lithium bismuthate (LiBiO₃) in R3c, No. 161, under 12 GPa pressure
functional: PBE0@PBE
theoretical band gap: 2.81 eV
experiment: LiBiO3 (Pccn) at ambient pressure: optical gap = 1.8 eV (diffuse reflectance)